Relaxed structures from a DFT study of these cases:
- an O vacancy with added 2 H near the interface of amorphous HfO2 on amorphous SiO2
- an O vacancy near the interface of amorphous HfO2 on amorphous SiO2

They can include metastable forms and reference structures, such as a clean host or a free molecule. Learned potentials proposed many of the starting structures, and made any amorphous part.

A periodic cell (H2Hf40O149Si35, charge +1, net moment 1 μB), relaxed in r2SCAN:
226
Lattice="11 0 0 0 11 0 0 0 24.3671" pbc="T T T"
Hf 8.012 7.325 0.104
Si 7.941 2.3 0.211
O 6.979 3.629 0.193
Hf 3.208 10.73 0.217
O 0.623 8.619 0.39
O 1.145 3.227 0.545
Hf 4.301 7.603 0.847
O 6.987 1.168 0.955
O 9.298 2.739 1.024
Hf 10.607 4.641 1.107
O 6.224 8.026 1.246
Hf 10.74 10.23 1.232
O 1.513 0.211 1.264
O 8.729 5.72 1.286
O 8.994 8.633 1.425
Hf 7.261 10.021 1.515
O 3.922 0.817 1.839
O 3.303 9.193 1.913
O 9.066 0.117 1.976
Hf 2.2 2.088 2.042
O 0.607 5.932 2.28
O 4.202 3.287 2.413
O 3.461 6.666 2.43
Hf 5.659 1.875 2.625
O 7.39 2.914 2.923
O 0.234 9.069 2.93
O 5.783 10.717 2.897
O 0.263 1.617 2.976
Hf 7.848 4.894 2.966
Hf 9.294 1.883 3.069
O 9.82 4.14 3.153
Hf 1.722 7.641 3.227
O 1.72 3.607 3.334
O 5.931 5.43 3.428
O 7.631 9.229 3.379
Hf 9.389 8.276 3.506
Hf 3.697 10.42 3.507
Hf 3.953 4.972 3.555
O 2.611 1.047 3.941
O 8.264 6.619 4.017
Hf 0.401 5.028 4.295
O 8.242 0.622 4.368
O 10.985 7.12 4.521
O 2.792 8.745 4.534
O 5.471 1.593 4.604
O 2.253 5.992 4.557
Hf 6.673 10.216 4.848
Hf 1.144 2.051 4.95
O 10.003 2.401 5.153
O 3.928 3.832 5.274
O 7.554 4.407 5.259
O 4.66 10.211 5.252
Hf 6.66 6.289 5.413
O 6.192 8.257 5.394
O 9.333 8.972 5.432
O 0.283 0.227 5.518
O 4.58 6.29 5.534
O 1.35 3.905 5.759
O 10.132 5.266 5.931
Hf 9.264 0.383 6.09
Hf 4.458 2.099 6.24
Hf 4.257 8.363 6.156
Hf 8.965 3.681 6.406
Hf 10.047 7.32 6.41
Hf 2.883 5.195 6.508
O 2.388 1.447 6.642
O 7.427 10.616 6.685
O 8.075 6.709 6.906
O 0.557 8.519 7.065
O 8.437 1.879 7.175
Hf 1.121 10.555 7.172
O 5.888 2.868 7.43
O 4.918 0.522 7.522
O 1.138 5.946 7.509
O 2.843 9.567 7.493
O 3.434 6.932 7.597
O 10.142 10.644 7.82
O 0.284 3.095 7.94
O 5.173 8.78 7.933
O 3.44 3.799 7.969
Hf 6.838 0.984 8.189
O 5.913 5.718 8.207
O 9.019 4.335 8.348
Hf 1.797 7.761 8.501
Hf 2.03 2.396 8.679
Hf 0.024 4.829 8.819
Hf 7.858 6.042 8.884
O 9.854 6.812 8.914
O 1.241 0.525 8.967
Hf 4.177 10.363 9.019
Hf 5.388 3.934 9.207
Hf 4.982 7.334 9.355
O 8.481 0.798 9.576
O 3.744 1.518 9.58
O 6.17 10.46 9.565
O 0.563 9.083 9.741
O 6.5 2.26 9.772
O 7.025 7.626 9.79
O 3.271 8.458 9.782
Hf 10.314 10.913 9.796
O 1.156 6.426 10.014
O 7.197 4.559 10.137
O 4.05 5.751 10.198
Hf 8.371 2.698 10.481
Hf 10.519 7.666 10.673
O 9.243 9.322 10.743
O 10.056 4.248 10.849
O 10.402 1.624 10.927
Hf 7.192 9.401 10.911
O 4.702 3.548 11.215
H 9.64 5.022 11.316
O 5.214 8.422 11.332
O 4.05 10.666 11.264
Hf 0.77 3.035 11.464
Hf 3.925 1.685 11.579
Hf 2.601 6.084 11.56
O 8.998 6.515 11.61
H 5.343 3.86 11.866
O 1.969 4.427 12.185
O 7.264 10.832 12.24
O 7.823 2.409 12.305
O 0.741 7.124 12.338
Si 4.262 9.392 12.258
O 2.114 1.62 12.508
O 5.376 1.558 12.918
O 7.377 8.114 12.915
O 2.771 9.178 12.897
Si 6.957 1.216 13.012
Si 8.444 6.867 13.082
O 3.627 6.592 13.218
O 5.223 9.618 13.565
O 7.76 5.656 13.899
Si 0.266 7.011 13.898
Si 1.568 1.419 14.041
O 9.698 7.414 13.953
O 0.486 2.667 14.064
O 1.105 10.862 14.146
Si 6.387 8.668 14.158
Si 1.973 9.462 14.298
O 0.452 5.466 14.398
O 7.451 1.053 14.556
Si 4.406 6.343 14.59
O 4.85 4.767 14.688
O 5.708 7.333 14.749
O 1.053 8.185 14.677
O 9.375 3.846 14.777
Si 10.968 3.994 14.921
O 2.727 1.746 15.077
O 7.384 9.463 15.143
Si 8.196 4.844 15.246
O 3.015 9.666 15.491
Si 7.839 10.953 15.656
O 6.993 4.006 15.899
Si 5.387 3.986 16.021
O 3.547 6.619 15.953
O 9.406 0.069 16.087
O 4.901 2.457 16.192
O 8.804 5.847 16.365
Si 3.431 1.896 16.53
O 0.42 3.876 16.45
Si 3.485 9.944 16.999
O 7.088 0.214 17.06
O 0.493 1.299 17.071
O 5.053 9.646 17.101
O 3.372 0.514 17.324
O 4.781 4.745 17.321
Si 4.133 6.224 17.423
Si 10.069 0.595 17.476
Si 0.978 2.801 17.53
O 2.578 2.911 17.46
O 5.363 7.172 17.817
Si 8.976 5.783 17.977
O 2.651 9.07 18.048
Si 6.262 10.209 17.996
O 9.228 1.749 18.258
O 10.264 6.643 18.415
O 9.043 4.272 18.493
O 2.996 6.471 18.541
O 7.109 8.919 18.5
O 10.234 10.4 18.55
O 7.695 6.372 18.712
Si 6.543 7.444 18.864
O 0.353 3.117 18.982
Si 9.734 3.003 19.164
Si 2.611 7.924 19.188
O 5.834 0.04 19.313
O 1.132 7.854 19.754
Si 10.644 7.274 19.856
Si 9.741 10.138 20.082
O 9.712 8.536 20.277
O 6.009 7.282 20.375
O 3.629 8.347 20.388
O 8.27 10.729 20.369
Si 6.796 0.345 20.577
O 9.378 2.827 20.723
O 6.914 1.937 20.796
O 10.485 6.125 20.999
O 10.764 10.891 21.094
Si 4.691 7.494 21.276
Si 8.049 2.73 21.635
O 3.929 6.13 21.679
O 6.097 10.692 21.872
O 7.538 4.206 22.032
O 1.005 7.464 22.498
Si 0.309 0.299 22.557
O 0.872 1.837 22.551
Si 10.645 6.516 22.578
O 5.266 8.293 22.586
O 2.469 4.062 22.742
O 5.047 4.104 22.885
Si 3.748 5.072 22.911
O 1.615 10.256 22.863
O 8.308 1.931 23.035
O 9.361 7.339 23.07
Si 6.039 9.647 23.074
Si 6.545 4.55 23.274
Si 1.503 8.652 23.437
Si 1.86 2.749 23.475
O 10.818 5.293 23.626
O 6.659 6.086 23.671
O 7.465 9.341 23.783
O 10.324 10.986 23.768
O 3.068 8.643 23.86
O 2.992 1.736 24.062
O 3.742 5.943 24.262
O 5.183 10.248 24.323

A periodic cell (H2Hf40O149Si35, charge +1, net moment 1 μB), relaxed in r2SCAN:
226
Lattice="11 0 0 0 11 0 0 0 24.3671" pbc="T T T"
Hf 7.983 7.328 0.107
Si 7.908 2.296 0.201
O 6.946 3.625 0.192
Hf 3.206 10.729 0.182
O 0.585 8.652 0.401
O 1.117 3.231 0.543
Hf 4.275 7.597 0.837
O 6.959 1.167 0.951
O 9.267 2.736 1.01
Hf 10.549 4.623 1.081
O 1.533 0.201 1.248
O 8.695 5.716 1.282
O 6.195 8.031 1.251
Hf 10.737 10.271 1.277
O 8.958 8.624 1.444
Hf 7.239 10.019 1.523
O 3.924 0.824 1.807
O 3.312 9.194 1.885
O 9.019 0.11 1.98
Hf 2.188 2.072 2.002
O 0.574 5.886 2.284
O 4.143 3.296 2.422
O 3.418 6.666 2.428
Hf 5.623 1.884 2.619
O 0.208 1.52 2.914
O 7.352 2.922 2.913
O 0.217 9.058 2.943
O 5.769 10.732 2.903
Hf 7.805 4.901 2.965
Hf 9.252 1.878 3.07
O 9.773 4.125 3.133
Hf 1.691 7.622 3.25
O 1.626 3.517 3.386
O 5.901 5.46 3.419
O 7.611 9.248 3.407
Hf 9.36 8.28 3.521
Hf 3.703 10.398 3.474
Hf 3.949 4.99 3.562
O 2.575 0.991 3.864
O 8.239 6.625 4.016
Hf 0.344 4.993 4.251
O 8.225 0.638 4.382
O 10.967 7.091 4.511
O 2.793 8.725 4.519
O 5.429 1.62 4.6
O 2.219 5.935 4.562
Hf 1.123 1.942 4.878
Hf 6.653 10.25 4.871
O 10.028 2.427 5.134
O 7.519 4.424 5.232
O 4.635 10.232 5.249
O 3.909 3.862 5.28
Hf 6.656 6.32 5.438
O 6.186 8.283 5.414
O 0.272 0.166 5.467
O 4.56 6.329 5.527
O 9.345 8.955 5.455
O 1.335 3.852 5.797
O 10.138 5.224 5.917
Hf 9.265 0.325 6.106
Hf 4.252 8.407 6.175
Hf 4.458 2.132 6.265
Hf 8.906 3.679 6.394
Hf 10.078 7.295 6.426
Hf 2.928 5.266 6.531
O 2.377 1.439 6.579
H 0.809 3.652 6.681
O 7.424 10.614 6.705
O 8.091 6.717 6.894
O 8.44 1.867 7.122
O 0.585 8.51 7.058
Hf 1.137 10.564 7.157
O 5.914 2.913 7.423
O 4.966 0.563 7.535
O 1.156 5.92 7.507
O 2.867 9.596 7.491
O 3.45 6.965 7.612
O 0.33 3.156 7.838
O 10.171 10.671 7.814
O 3.444 3.804 7.945
O 5.193 8.815 7.945
Hf 6.891 1.05 8.232
O 5.912 5.744 8.163
O 8.961 4.337 8.326
Hf 1.784 7.762 8.531
Hf 2.073 2.386 8.752
O 1.265 0.54 8.93
Hf 10.982 4.798 8.908
Hf 7.856 6.082 8.885
O 9.871 6.799 8.881
Hf 4.235 10.385 9.019
Hf 5.344 3.975 9.201
Hf 4.968 7.35 9.357
O 8.66 1.085 9.611
O 3.789 1.559 9.587
O 6.264 10.503 9.574
O 0.568 9.057 9.745
O 6.463 2.319 9.778
O 7.005 7.659 9.752
O 3.276 8.489 9.767
Hf 10.364 10.912 9.863
O 1.142 6.394 10.014
O 7.124 4.651 10.16
O 4.031 5.749 10.156
Hf 8.309 2.914 10.512
O 10.145 3.969 10.677
Hf 10.501 7.636 10.685
O 9.226 9.321 10.697
Hf 7.201 9.379 10.953
O 4.694 3.597 11.237
O 10.813 1.199 11.266
O 5.207 8.411 11.325
O 4.105 10.676 11.251
Hf 0.74 2.95 11.472
O 8.941 6.587 11.54
Hf 4.004 1.701 11.611
Hf 2.583 6.026 11.571
H 5.303 3.965 11.888
O 1.967 4.372 12.169
O 7.33 10.858 12.224
O 7.885 2.454 12.34
O 0.759 7.104 12.328
Si 4.27 9.397 12.252
O 2.278 1.652 12.603
O 5.455 1.575 12.933
O 7.371 8.111 12.927
O 2.785 9.191 12.893
Si 7.038 1.235 13.016
Si 8.443 6.851 13.039
O 3.622 6.562 13.214
O 5.247 9.62 13.55
O 7.769 5.636 13.863
Si 0.278 7.006 13.888
O 9.704 7.385 13.912
O 0.516 2.677 14.049
Si 1.614 1.436 14.069
Si 6.388 8.659 14.172
O 1.133 10.884 14.161
Si 1.979 9.479 14.291
O 0.489 5.475 14.413
O 7.517 1.04 14.56
Si 4.398 6.325 14.59
O 4.845 4.75 14.693
O 1.048 8.202 14.653
O 9.41 3.861 14.801
O 5.695 7.324 14.75
Si 0.006 3.996 14.921
O 2.695 1.776 15.181
Si 8.204 4.844 15.224
O 7.389 9.45 15.156
O 3.024 9.664 15.489
Si 7.868 10.936 15.664
O 7.003 3.993 15.87
Si 5.399 3.976 16.024
O 3.539 6.604 15.954
O 9.431 0.038 16.112
O 4.908 2.453 16.24
O 8.767 5.871 16.35
O 0.479 3.864 16.446
Si 3.44 1.898 16.606
Si 3.493 9.934 16.998
O 7.104 0.208 17.059
O 0.503 1.3 17.112
O 5.064 9.639 17.081
O 4.807 4.753 17.323
O 3.388 0.496 17.366
Si 4.128 6.217 17.425
Si 10.081 0.59 17.496
Si 0.992 2.804 17.56
O 2.597 2.896 17.565
O 5.337 7.186 17.834
Si 8.947 5.788 17.959
O 2.659 9.046 18.036
Si 6.266 10.205 17.984
O 9.221 1.74 18.264
O 10.234 6.647 18.407
O 9.021 4.269 18.453
O 2.986 6.45 18.544
O 7.106 8.915 18.503
O 10.242 10.399 18.576
O 7.669 6.362 18.715
Si 6.529 7.446 18.869
O 0.328 3.142 18.992
Si 9.71 3.012 19.151
Si 2.6 7.908 19.181
O 5.823 0.036 19.298
O 1.117 7.844 19.741
Si 10.626 7.273 19.846
Si 9.724 10.135 20.096
O 9.699 8.533 20.286
O 6 7.291 20.385
O 3.61 8.34 20.387
O 8.252 10.729 20.368
Si 6.776 0.343 20.565
O 9.339 2.851 20.711
O 6.883 1.936 20.79
O 10.467 6.125 20.992
O 10.726 10.888 21.128
Si 4.675 7.495 21.276
Si 8.014 2.738 21.624
O 3.914 6.129 21.677
O 6.079 10.68 21.858
O 7.498 4.211 22.032
O 0.844 1.848 22.548
O 0.965 7.475 22.511
Si 0.281 0.31 22.578
Si 10.613 6.518 22.569
O 5.243 8.289 22.594
O 2.433 4.073 22.73
O 5.011 4.1 22.892
Si 3.718 5.074 22.906
O 1.592 10.268 22.87
O 8.277 1.935 23.024
O 9.323 7.329 23.067
Si 6.028 9.643 23.066
Si 6.509 4.551 23.277
Si 1.465 8.664 23.448
Si 1.83 2.761 23.465
O 10.783 5.288 23.613
O 6.621 6.085 23.688
O 10.314 0.018 23.809
O 7.45 9.338 23.783
O 3.036 8.641 23.852
O 2.965 1.755 24.061
O 3.701 5.939 24.26
O 5.174 10.254 24.31

A periodic cell (H2Hf40O149Si35), relaxed in r2SCAN:
226
Lattice="11 0 0 0 11 0 0 0 24.3671" pbc="T T T"
Hf 7.912 7.358 0.144
Si 7.884 2.334 0.223
O 6.911 3.653 0.169
Hf 3.167 10.711 0.254
O 0.598 8.619 0.485
O 1.056 3.273 0.629
Hf 4.232 7.567 0.934
O 6.917 1.203 0.953
O 9.232 2.776 1.039
Hf 10.473 4.677 1.165
O 8.61 5.793 1.337
O 6.149 8.083 1.28
Hf 10.688 10.226 1.35
O 1.47 0.165 1.361
O 8.905 8.658 1.498
Hf 7.237 10.083 1.557
O 3.858 0.821 1.869
O 3.37 9.242 1.87
O 9.001 0.175 2.013
Hf 2.115 2.07 2.094
O 4.028 3.239 2.439
O 0.526 5.882 2.379
O 3.276 6.688 2.473
Hf 5.587 1.914 2.627
O 7.318 2.937 2.942
O 5.742 10.779 2.899
O 0.202 1.596 3.006
Hf 7.644 4.963 3.021
O 0.123 8.99 3.031
Hf 9.268 1.963 3.134
O 9.69 4.219 3.124
O 5.718 5.362 3.064
Hf 1.556 7.51 3.337
O 1.627 3.574 3.505
Hf 3.839 4.958 3.546
O 7.628 9.383 3.486
Hf 3.608 10.424 3.503
Hf 9.25 8.239 3.582
O 2.542 1.041 3.969
O 8.055 6.682 4.085
O 8.327 0.734 4.508
Hf 0.233 4.861 4.455
O 2.738 8.734 4.505
O 5.532 1.61 4.638
O 10.825 6.97 4.611
O 2.136 5.935 4.653
Hf 6.565 10.388 4.882
Hf 1.165 2.087 5.06
O 10.137 2.845 5.064
O 7.411 4.545 5.221
O 3.931 3.861 5.257
O 4.564 10.282 5.254
O 6.144 8.351 5.37
O 4.587 6.332 5.5
O 9.408 8.966 5.504
O 0.229 0.357 5.622
Hf 6.684 6.426 5.745
O 1.381 3.901 6.031
Hf 4.206 8.405 6.092
Hf 9.275 10.958 6.155
Hf 4.62 2.244 6.321
O 10.105 5.154 6.284
Hf 8.716 3.596 6.405
Hf 2.881 5.224 6.564
Hf 10.246 7.284 6.555
O 2.452 1.462 6.691
O 7.348 10.588 6.745
O 8.244 6.934 6.993
O 8.655 1.721 7.095
O 0.664 8.651 7.102
O 6.288 2.949 7.349
Hf 1.187 10.68 7.254
O 1.092 6.201 7.39
O 2.911 9.685 7.528
O 5.08 0.692 7.565
O 3.49 6.998 7.597
O 3.773 3.681 7.828
O 5.258 8.891 7.8
O 0.102 2.757 7.946
O 6.15 5.827 7.923
O 10.148 10.56 7.931
Hf 7.031 1.075 8.243
H 10.353 2.188 8.185
O 8.867 4.234 8.335
Hf 0.075 4.779 8.563
Hf 1.899 7.877 8.551
Hf 2.141 2.495 8.662
Hf 7.999 6.104 8.906
O 10.012 6.707 8.926
O 1.194 0.584 9.017
Hf 4.303 10.466 9.011
Hf 5.427 4.059 9.156
Hf 5.144 7.52 9.225
O 3.653 1.402 9.542
O 8.729 1.198 9.646
O 6.358 10.505 9.562
O 7.14 7.711 9.704
O 3.457 8.585 9.734
O 4.374 5.807 9.848
O 0.673 9.041 9.85
O 6.362 2.345 9.859
Hf 10.425 10.846 9.948
O 1.398 6.365 9.987
O 7.124 4.735 10.176
Hf 8.299 3.018 10.506
O 10.238 3.896 10.488
Hf 10.661 7.537 10.728
O 9.318 9.235 10.745
O 4.058 3.71 10.853
Hf 7.296 9.394 10.968
Hf 2.93 5.492 11.185
O 5.344 8.432 11.306
O 4.194 10.716 11.263
Hf 0.627 2.808 11.416
O 10.798 1.054 11.454
Hf 4.11 1.796 11.503
O 9.027 6.539 11.563
Si 4.365 9.409 12.203
O 7.435 10.912 12.19
O 1.696 4.337 12.317
O 8.027 2.494 12.354
O 0.744 7.039 12.351
O 2.374 1.712 12.531
O 5.572 1.714 12.822
O 3.684 6.233 12.926
O 7.476 8.118 12.924
O 2.919 9.078 12.881
Si 7.129 1.284 12.985
Si 8.51 6.826 13.05
H 1.456 4.796 13.146
O 5.344 9.666 13.504
O 7.783 5.627 13.863
Si 0.322 6.972 13.895
Si 1.716 1.407 13.988
O 9.741 7.298 14.005
O 1.259 10.846 14.048
O 0.572 2.607 14.088
Si 6.417 8.631 14.117
Si 2.073 9.426 14.236
O 0.572 5.399 14.414
Si 4.42 6.185 14.363
O 5.644 7.275 14.532
O 7.517 0.999 14.553
O 4.91 4.639 14.594
O 1.118 8.172 14.636
O 9.426 3.823 14.735
Si 0.011 3.919 14.932
O 2.789 1.733 15.115
Si 8.233 4.81 15.199
O 7.377 9.389 15.176
O 3.082 9.65 15.46
O 3.537 6.511 15.719
Si 7.86 10.889 15.662
O 7.038 3.962 15.863
Si 5.429 3.928 15.968
O 9.423 0.002 16.13
O 4.951 2.409 16.248
O 8.84 5.792 16.337
O 0.42 3.834 16.473
Si 3.463 1.881 16.57
Si 3.462 9.938 16.99
O 7.102 0.15 17.062
O 0.51 1.271 17.098
O 5.023 9.647 17.146
O 4.78 4.744 17.21
Si 4.097 6.211 17.229
O 3.347 0.498 17.357
Si 10.089 0.567 17.504
O 2.597 2.9 17.488
Si 0.995 2.769 17.555
O 5.309 7.175 17.659
Si 8.93 5.749 17.956
O 2.56 9.057 17.979
Si 6.25 10.189 18.021
O 9.242 1.729 18.275
O 2.942 6.462 18.334
O 10.167 6.653 18.444
O 9.041 4.252 18.502
O 7.584 6.299 18.594
O 7.026 8.866 18.56
O 10.29 10.401 18.604
Si 6.437 7.37 18.79
O 0.361 3.101 19
Si 2.564 7.871 19.08
Si 9.74 2.99 19.18
O 5.849 0.077 19.306
O 1.119 7.741 19.718
Si 10.603 7.255 19.881
Si 9.76 10.15 20.125
O 5.876 7.095 20.276
O 3.6 8.297 20.26
O 9.729 8.551 20.316
O 8.284 10.752 20.337
Si 6.821 0.391 20.558
O 9.391 2.849 20.745
O 6.942 1.985 20.76
O 10.411 6.133 21.041
Si 4.624 7.476 21.223
O 10.743 10.893 21.181
Si 8.049 2.769 21.646
O 3.803 6.185 21.742
O 6.144 10.764 21.864
O 7.521 4.242 22.034
O 5.258 8.367 22.434
O 0.895 7.516 22.534
O 0.793 1.847 22.647
Si 10.545 6.553 22.621
Si 0.265 0.296 22.657
O 2.406 4.066 22.803
O 5.004 4.142 22.823
Si 3.687 5.083 22.946
O 8.279 1.963 23.046
Si 6 9.694 23.035
O 1.584 10.259 22.956
O 9.26 7.383 23.098
Si 6.495 4.584 23.255
Si 1.456 8.64 23.516
Si 1.773 2.778 23.567
O 10.719 5.339 23.673
O 6.589 6.123 23.655
O 7.39 9.376 23.817
O 3.034 8.575 23.882
O 10.283 10.954 23.861
O 2.885 1.76 24.17
O 5.096 10.333 24.213
O 3.719 5.895 24.328

A periodic cell (H2Hf40O149Si35), relaxed in r2SCAN:
226
Lattice="11 0 0 0 11 0 0 0 24.3671" pbc="T T T"
Hf 7.96 7.361 0.105
Si 7.914 2.323 0.207
O 6.951 3.66 0.181
Hf 3.191 10.727 0.239
O 0.576 8.652 0.449
O 1.104 3.258 0.616
O 6.936 1.187 0.91
Hf 4.244 7.595 0.933
O 9.262 2.764 1.021
Hf 10.537 4.676 1.131
O 8.678 5.759 1.234
O 1.496 0.184 1.321
O 6.173 8.067 1.26
Hf 10.712 10.258 1.347
O 8.934 8.651 1.47
Hf 7.248 10.067 1.533
O 3.846 0.843 1.877
O 3.386 9.256 1.876
O 9.002 0.166 2.004
Hf 2.109 2.066 2.112
O 0.56 5.874 2.365
O 4.074 3.296 2.46
O 3.324 6.686 2.497
Hf 5.572 1.889 2.558
O 5.734 10.727 2.844
O 7.308 2.906 2.874
Hf 7.711 4.892 2.89
O 0.19 1.528 2.973
O 0.169 8.978 3.022
Hf 9.273 1.947 3.119
O 9.707 4.209 3.086
O 5.801 5.461 3.319
Hf 1.579 7.473 3.373
O 1.587 3.527 3.513
Hf 9.296 8.245 3.539
O 7.67 9.395 3.466
Hf 3.608 10.415 3.527
Hf 3.872 4.983 3.618
O 8.086 6.689 3.856
O 2.509 1.012 3.97
O 8.312 0.745 4.506
O 5.477 1.545 4.532
Hf 0.224 4.822 4.481
O 2.759 8.712 4.518
O 10.802 6.923 4.616
O 2.138 5.892 4.668
Hf 6.547 10.39 4.821
O 10.124 2.813 5.028
Hf 1.132 2.03 5.075
O 7.545 4.526 5.051
O 3.94 3.846 5.306
Hf 6.635 6.396 5.337
O 6.113 8.357 5.278
O 4.556 10.28 5.286
O 4.568 6.332 5.521
O 9.348 8.884 5.506
O 0.199 0.281 5.62
O 1.381 3.854 6.021
Hf 4.22 8.393 6.132
Hf 9.258 10.885 6.113
Hf 4.774 2.252 6.29
O 10.072 5.083 6.331
Hf 8.623 3.494 6.38
Hf 2.858 5.151 6.646
Hf 10.149 7.231 6.559
O 2.338 1.381 6.718
O 7.311 10.567 6.688
O 8.043 6.741 6.834
O 6.581 2.749 6.896
O 8.82 1.618 7.13
O 0.614 8.62 7.053
O 1.041 6.189 7.342
Hf 1.141 10.657 7.294
O 2.864 9.681 7.548
O 5.064 0.74 7.609
O 3.444 6.962 7.632
O 0.082 2.738 7.904
O 3.884 3.603 7.899
O 5.207 8.85 7.867
O 10.065 10.43 7.931
H 10.313 2.149 8.025
Hf 7.087 1.028 8.194
O 5.885 5.769 8.204
O 8.739 4.168 8.329
Hf 0.01 4.747 8.453
Hf 1.829 7.859 8.514
Hf 2.135 2.469 8.586
Hf 7.823 6.057 8.801
O 9.857 6.726 8.808
Hf 4.306 10.453 9.028
O 1.05 0.605 9.076
Hf 5.006 7.423 9.292
Hf 5.263 4.154 9.496
O 6.37 10.51 9.549
O 3.575 1.362 9.602
O 6.454 2.452 9.571
O 8.735 1.163 9.652
O 7.061 7.676 9.687
O 3.344 8.576 9.76
O 0.581 9.029 9.805
O 1.194 6.393 9.923
Hf 10.323 10.8 9.873
O 4.063 5.849 10.162
O 7.11 4.781 10.297
Hf 8.284 3.08 10.397
O 10.251 3.895 10.405
Hf 10.539 7.503 10.631
O 9.236 9.204 10.697
Hf 7.221 9.341 10.95
O 4.354 3.586 11.121
O 4.263 10.67 11.248
O 5.28 8.368 11.323
Hf 0.715 2.934 11.351
Hf 2.565 5.952 11.53
O 10.672 1.063 11.584
Hf 4.037 1.735 11.579
O 9.022 6.508 11.579
H 9.874 1.136 12.132
O 1.732 4.375 12.129
O 8.052 2.408 12.243
Si 4.35 9.387 12.221
O 7.484 10.845 12.194
O 0.798 7.065 12.296
O 2.255 1.671 12.515
O 5.577 1.603 12.823
Si 7.141 1.238 12.943
O 7.433 8.083 12.928
O 2.866 9.173 12.86
Si 8.502 6.825 13.055
O 3.578 6.47 13.201
O 5.328 9.624 13.519
O 7.803 5.64 13.899
Si 0.334 6.982 13.865
O 9.763 7.366 13.926
Si 1.668 1.432 14.016
O 0.551 2.632 14.118
O 1.208 10.87 14.116
Si 6.43 8.63 14.154
Si 2.049 9.461 14.248
O 0.54 5.463 14.421
O 7.591 1.021 14.508
Si 4.402 6.281 14.559
O 1.113 8.189 14.604
O 4.879 4.723 14.704
O 5.684 7.308 14.693
O 9.445 3.856 14.797
Si 0.044 3.985 14.92
O 2.812 1.743 15.083
Si 8.245 4.836 15.243
O 7.421 9.424 15.151
O 3.083 9.635 15.458
Si 7.899 10.921 15.636
O 7.045 3.986 15.896
O 3.561 6.575 15.936
Si 5.439 3.962 16.032
O 9.457 0.017 16.12
O 4.961 2.434 16.246
O 8.813 5.861 16.367
Si 3.479 1.879 16.548
O 0.482 3.89 16.463
O 7.122 0.194 17.024
Si 3.512 9.921 16.975
O 0.527 1.306 17.074
O 5.081 9.639 17.095
O 3.384 0.485 17.322
O 4.836 4.737 17.328
Si 4.157 6.204 17.405
Si 10.114 0.596 17.491
Si 1.019 2.804 17.536
O 2.623 2.89 17.483
O 5.371 7.176 17.797
Si 8.98 5.796 17.977
O 2.662 9.034 18.003
Si 6.289 10.213 17.981
O 9.255 1.756 18.25
O 10.255 6.67 18.425
O 9.071 4.282 18.483
O 3.017 6.447 18.527
O 7.099 8.917 18.538
O 10.315 10.438 18.6
O 7.691 6.369 18.715
Si 6.531 7.433 18.872
O 0.379 3.118 18.985
Si 9.757 3.012 19.158
Si 2.622 7.904 19.16
O 5.865 0.087 19.272
O 1.149 7.835 19.742
Si 10.649 7.291 19.867
Si 9.773 10.169 20.114
O 9.738 8.566 20.291
O 8.296 10.77 20.331
O 5.976 7.225 20.371
O 3.637 8.35 20.352
Si 6.821 0.383 20.542
O 9.388 2.856 20.718
O 6.93 1.975 20.767
O 10.471 6.151 21.014
O 10.746 10.906 21.182
Si 4.672 7.506 21.281
Si 8.053 2.765 21.626
O 3.875 6.177 21.736
O 6.133 10.717 21.827
O 7.528 4.236 22.023
O 0.945 7.525 22.522
O 5.256 8.352 22.547
Si 0.281 0.321 22.649
O 0.821 1.866 22.628
Si 10.603 6.553 22.596
O 2.439 4.08 22.797
O 5.026 4.132 22.862
O 1.598 10.281 22.938
O 8.296 1.966 23.027
Si 3.721 5.092 22.952
O 9.306 7.37 23.066
Si 6.021 9.702 23.051
Si 6.523 4.582 23.257
Si 1.821 2.777 23.547
Si 1.464 8.67 23.503
O 10.794 5.337 23.641
O 6.621 6.12 23.649
O 7.427 9.385 23.8
O 10.305 -0.001 23.866
O 3.037 8.611 23.893
O 2.943 1.754 24.117
O 5.139 10.357 24.238
O 3.736 5.923 24.325
